Simulation summary

Ba2PbSnO6 in I4/m, at 6 GPa | PBE+D3 | electron effective mass: 0.31 electron masses